DFT results

We ran HISS on an O vacancy in the near-interface region of crystalline monoclinic HfO₂(001) on amorphous SiO₂ (6.0 Å into the amorphous SiO2 from interface 1, total charge 0, reaction: Si-Si + HCl → Si-Cl + H-Si) (remark: one path at one site in one model; not checked against measurements) and found that its reverse barrier is 2.15 eV. When a regular Ga-O bond near the interface of Al2SiO5 on GaN(0001) (0.1 Å into the amorphous Al2SiO5 from interface 1, the Ga face, (0001), of GaN against Al2SiO5, total charge 0, reaction: Ga-O + H2 → Ga-H + H-O) is calculated with r²SCAN+rVV10 (remark: one path at one site in one model; the products have a lower arrangement; not checked against measurements), the reverse barrier is 0.23 eV and the EFS − EIS is 0.99 eV. We ran RPBE//r²SCAN+rVV10 on the reaction O-H* + SiPh(OMe)3 → O-SiPh(OMe)2* + MeOH (first ligand exchange) on hydroxylated m-HfO₂(-111), OH_t = 2.3 nm⁻² and OH_br = 2.3 nm⁻² (t = terminal, br = bridging) (lateral cell area of 1.31 nm²) (remark: r2SCAN+rVV10 missed its lab check on barriers; a higher saddle may lie on the way; the saddle covers only a later part of the step; the saddle covers only part of the step) and found that its energy barrier of the reverse surface reaction, from adsorbed products is 1.89 eV. We ran RPBE//r²SCAN+rVV10 on the reaction SiH2(NEt2)2 → SiH2(NEt2)* + NEt2* (dissociative adsorption) on bare α-quartz SiO2(0001), closed by siloxane bridges (1.44 nm² cell) (remark: r2SCAN+rVV10 missed its lab check on barriers; another bond may react more easily; may be largely strain; the saddle may be that of another motion) and found that its reverse barrier is 0.03 eV. We ran HSE06-D3(BJ)//r²SCAN+rVV10 on the reaction BH3(g) → BH2* + H* (dissociative adsorption) at the two atoms of one dimer (bare Si and bare Si) on otherwise Br-covered Si(001)-2×1 (2.36 nm² cell) (remark: r2SCAN+rVV10 missed its lab check on barriers; a higher saddle may lie on the way; the saddle covers only a later part of the step; the saddle covers only part of the step) and found that its reverse barrier is 0.04 eV. When the etch step *TiF + HF(g) → *TiF-F + H (on 1 O) (HF splitting its H-F bond) on fluorinated anatase TiO₂(001) with 4.7 terminal F per nm² (A = 1.28 nm² per surface cell) is calculated with ωB97M-V//r²SCAN+rVV10 (remark: not checked against measurements; a higher saddle may lie on the way; the saddle covers only a later part of the step; the saddle covers only part of the step), the reverse barrier is 0.85 eV. We ran r2SCAN on an O vacancy near the interface of amorphous Hf0.5Zr0.5O2 on amorphous SiO2 (0.3 Å into the amorphous Hf0.5Zr0.5O2 from interface 1, total charge 0, reaction: the O vacancy + H2 → 2 H on its cations) (remark: one path at one site in one model; the H2 is bound to the site; not checked against measurements) and found that its reverse barrier is 1.25 eV. We ran HSE06 on a regular O atom near the interface of amorphous SiO2 on rutile SnO2(101) (0.3 Å into the rutile SnO2 from interface 1, total charge +1, reaction: O-H → H on another O, sought towards the channel's middle) (remark: one path at one site in one model; not checked against measurements) and found that its reverse barrier is 1.19 eV. When the etch step (*Ge)GeF3 + *Ge-F → *Ge + *Ge + GeF4(g) (GeF4 leaving, with a neighbour's F; once the site has reacted with 2 F2) on Ge(110), with one F on each top Ge atom (1.36 nm² cell) is calculated with r²SCAN+rVV10 (remark: this method missed its lab check on barriers; may include the relief of strain in an etched pit; other bonds change too), the backward activation energy Ea,b (adsorbed products as reference) is 0.09 eV. When silicon dangling bond backed by one germanium, one oxygen and one silicon atom near the interface of HfO₂/SiO₂ on Si₀.₅Ge₀.₅(001) strained to the silicon lattice (0.7 Å into the Si0.5Ge0.5 from interface 1, the upper (001) face of Si0.5Ge0.5 against SiO2, total charge 0, reaction: Si• + NH3 → Si-NH2 + H) is calculated with HSE06 (remark: one path at one site in one model; the released atom ends up bonded, not free; more than one step, with one saddle converged; not checked against measurements), the reverse barrier is 1.49 eV. We ran HISS on a N3≡Ga• dangling bond near the SiO₂/Al₀.₂₅Ga₀.₇₅N polar-face interfaces (0.6 Å into the Al0.25Ga0.75N from interface 1, the metal face, (0001), of Al0.25Ga0.75N against SiO2, total charge 0, reaction: among the atoms of Ga-H + H′2, a step that breaks Ga-H and H-H and forms Ga-O and H-H) (remark: one path at one site in one model; a more direct path may be much lower; the H2 is bound to the site; the products have a lower arrangement; not checked against measurements) and found that its reverse barrier is 0.20 eV. When regular Ge-Ge bonding site near the interface of Ge(001) with GeO₂ (1.1 Å into the Ge from interface 1, total charge 0, reaction: Ge-Ge + HCl → Ge-Cl + H-Ge) is calculated with RPBE (remark: one path at one site in one model; may include a change elsewhere in the stack; an end point may not be fully relaxed; the path dips below its end; not checked against measurements), the reverse barrier is 0.51 eV and the EFS − EIS is 1.20 eV.